First-principles data

3C-carborundum in F4̄3m, cubic, Sc_Si, q = -1, defect density 1×10²⁰ cm⁻³, without phonon-carrier scattering by HSE06 (partly with r2SCAN force constants) + T-matrix and Boltzmann transport (remark: the same calculation in r2SCAN missed its lab check on dopants that give free carriers; the defect's scattering is probably a little low; may not be converged in the phonon mesh; from a small supercell, whose images affect the defect strongly) → κ_L (300 K, defect IFC perturbation only) 296 W/m·K